Simulation summary

DFT (PBEsol) run on CuSn5 in Cmmm (remark: without LO-TO splitting) finished: highest zone-center phonon frequency = 169 cm-1
DFT (r2SCAN) run on Bi2AsN in P4/mmm, on the lattice of Y2AsN (remark: without LO-TO splitting) finished: highest zone-center phonon frequency = 176 cm-1
PET-OMAD-S+D3(BJ) (machine-learned potential) run on Sn2SiS2Se4 in P3m1, at the lattice parameters of Sn2GeS2Se4 (remark: doubtful: it relaxed to a cell whose proportions differ from the given one's by over 8%; without LO-TO splitting) finished: highest zone-center phonon frequency = 428 cm-1
MACE-MPA-0 (machine-learned potential) run on ilmenite-type ZnSiO3 in R-3 (remark: without LO-TO splitting) finished: highest zone-center phonon frequency = 746 cm-1
PET-OMat-S+D3(BJ) (machine-learned potential) run on In2Ga4AsP3Sb2 in C2 (remark: without LO-TO splitting) finished: highest zone-center phonon frequency = 329 cm-1
DFT (PBEsol) run on φ-AgIn2 in I4/mcm, at 0.5 GPa (remark: without LO-TO splitting) finished: highest zone-center phonon frequency = 176 cm-1
r2SCAN+D3(BJ) run on IrSF in P3m1, at 6 GPa (remark: without LO-TO splitting) finished: highest zone-center phonon frequency = 488 cm-1
hybrid DFT (HSE06) run on monoclinic HfMo2O8 in C2/c, +1% biaxial strain parallel to (001) (remark: doubtful: the cell may not be fully relaxed; without LO-TO splitting) finished: highest zone-center phonon frequency = 1075 cm-1